DFT results

r2SCAN+rVV10 gives Bi3CrAs [C2/c] a mass density of 8.72 g/cm^3, a formation energy ΔEcp relative to the most competing phases of 74 meV per atom, a cohesive energy of 2.98 eV atom⁻¹ and a N(EF) of 0.25 per eV per atom.